First-principles data

GGA-PBEsol predicts that CoSn₂ [I4/mcm] ([100] axis strained uniaxially by -1.2%) has a lowest optical phonon at the zone centre (negative if imaginary) of 104.9 cm⁻¹.
AM05 predicts that TiNbIn₂ [P4/mmm] has a computed band gap of 0.0 eV.
MACE-MPA-0+D3(BJ) (machine-learned potential) predicts that MgHg₂Zn₃Se₆ [P3m1] has a bulk modulus of 54 GPa.
GGA-PBEsol gives ScHf2N [Cmmm] (on the lattice of ScTi2N) a density of states within about 0.2 eV of the Fermi level of 0.644 states/eV per atom, a mean Fermi velocity of 3.963 10⁵ m/s, a Drude plasma energy (mean over directions) of 5.051 eV and a resistivity times mean free path, ρλ (mean over directions) of 9.752 10⁻¹⁶ Ω m².